Computed values

trigonal GaSc4InN6 (P3m1) was studied in PBEsol (remark: without LO-TO splitting), where its highest-frequency Γ mode without LO–TO splitting equals 651 cm-1.